- HfO2/GaAs(110) interface, mean line of the regular Hf atoms inside the amorphous HfO2 in a stack: PBEsol ΔSCF on HSE06 geometries (remark: one small model of the interface) Hf 4f XPS chemical shift relative to the free HfF4 molecule (solid referred to the valence band edge of GaAs, molecule to the vacuum level) -8.03 eV
- metal-insulator-metal stack (amorphous HfO2, TiN(001) electrodes, O excess of 5.2 atoms/nm²), Hf atom (bonded to 6 O at 1.97 to 2.33 Å and 1 N at 2.54 Å; 2.5 Å into the amorphous HfO2 from the electrode's outer plane) in a stack: r²SCAN ΔSCF (remark: atoms' shifts narrowly missed their lab check; one small model of the interface; the stack has a lower, rebuilt form; the oxide's binding energies are probably too high) shift in Hf 4f core-electron binding energy (CEBE) on going from HfF4 gas (vacuum-level zero) to the solid (Fermi-level zero) -9.19 eV
- a-HfO2 between two TaN(001) contacts, Hf atom (bonded to 6 O at 2.02 to 2.31 Å and 1 N at 2.36 Å; 2.3 Å into the amorphous HfO2 from the electrode's outer plane) in a stack: PBEsol ΔSCF on r²SCAN geometries (remark: atoms' shifts narrowly missed their lab check; one small model of the interface; a final state screened by an electron from the metal, up to 1 eV under the poorly screened one; the oxide's binding energies are probably too high) shift in Hf 4f core-electron binding energy (CEBE) on going from HfF4 gas (vacuum-level zero) to the solid (Fermi-level zero) -8.19 eV
- MIM capacitor with TiN(001) electrodes, amorphous HfO2 and amorphous SiO2 dielectrics and 1.7 added O per nm², Hf atom (bonded to 7 O at 2.04 to 2.57 Å; 2.9 Å into the amorphous HfO2 from the electrode's outer plane) in a stack: LAK ΔSCF on r²SCAN geometries (remark: atoms' shifts narrowly missed their lab check; one small model of the interface; a final state screened by an electron from the metal, up to 1 eV under the poorly screened one; the oxide's binding energies are probably too high) shift in Hf 4f core-electron binding energy (CEBE) on going from HfF4 gas (vacuum-level zero) to the solid (Fermi-level zero) -7.82 eV
- amorphous HfO2 film between (0001)-oriented ruthenium electrodes, Hf atom (bonded to 5 O at 2.03 to 2.15 Å and 3 Ru at 3.05 to 3.57 Å; 2.8 Å into the amorphous HfO2 from the electrode's outer plane) in a stack: r²SCAN ΔSCF (remark: atoms' shifts narrowly missed their lab check; one small model of the interface; the stack has a lower, rebuilt form; a final state screened by an electron from the metal, up to 1 eV under the poorly screened one; the oxide's binding energies are probably too high) shift in Hf 4f core-electron binding energy (CEBE) on going from HfF4 gas (vacuum-level zero) to the solid (Fermi-level zero) -9.17 eV
- amorphous HfO2 between Ti3AlC(001) electrodes, Hf atom (bonded to 5 O at 2.05 to 2.15 Å; 2.2 Å from the defect's centre; 2.8 Å into the amorphous HfO2 from the electrode's outer plane) at an O vacancy (1.8 Å into the amorphous HfO2 from the electrode's outer plane) in a stack: PBEsol ΔSCF on r²SCAN geometries (remark: atoms' shifts narrowly missed their lab check; one small model of the interface; the stack's own moments are left out; a final state screened by an electron from the metal, up to 1 eV under the poorly screened one; the oxide's binding energies are probably too high) shift in Hf 4f core-electron binding energy (CEBE) on going from HfF4 gas (vacuum-level zero) to the solid (Fermi-level zero) -8.53 eV
- amorphous HfO2 on amorphous SiO2 (model 2), mean line of the regular Hf atoms inside the amorphous HfO2 in a stack: r²SCAN ΔSCF on HSE06 geometries (remark: one small model of the interface) Hf 4f binding-energy shift from gaseous HfF4, with the solid referenced to the VBM of amorphous HfO2 and the gas to the vacuum level -10.77 eV
- monoclinic HfO2(010) between W(110) electrodes, Hf atom (bonded to 5 O at 2.03 to 2.33 Å and 2 W at 3.04 to 3.18 Å; 2.6 Å into the monoclinic HfO2(010) from the electrode's outer plane) in a stack: r²SCAN ΔSCF (remark: atoms' shifts narrowly missed their lab check; one small model of the interface; a final state screened by an electron from the metal, up to 1 eV under the poorly screened one; the oxide's binding energies are probably too high) shift in Hf 4f core-electron binding energy (CEBE) on going from HfF4 gas (vacuum-level zero) to the solid (Fermi-level zero) -9.40 eV